Calculated properties

calcite-type gallium orthoborate, +1% biaxial strain in the (10-10) plane; r²SCAN; energy difference ΔE with respect to the unstrained lattice 2.085 meV atom⁻¹; half-trace of the in-plane stress tensor (compression negative) 3.830 GPa
Ti3Ta3Al2C4 (P-3m1, trigonal); PET-MAD-S 1.6 (machine-learned potential); compression modulus 160 GPa
MgCoO2 (P3m1); r²SCAN+rVV10 (remark: not the ground state; doubtful: it includes the strain energy of another functional's geometry); heat of formation -2.04 eV/atom
Li2GeO3 (Cmc21), +1% biaxial strain in the (010) plane, other dimensions held; GGA-PBE; electron effective mass 0.53 mₑ
WTi3O8 (C2/m, monoclinic), +1.5% biaxial strain in the (010) plane; LDA (remark: doubtful); mean atomic volume 10.5 Å^3/atom
In5GaSe6, 2D sheet; LDA (remark: doubtful); electron affinity (EA) 4.45 eV
Bi2SbS3 (P-3m1, trigonal); LDA; mean atomic volume 23.0 Å^3/atom
Rh2AuAg (P2/m, monoclinic); MACE-MPA-0 (machine-learned potential); heat of formation 0.20 eV/atom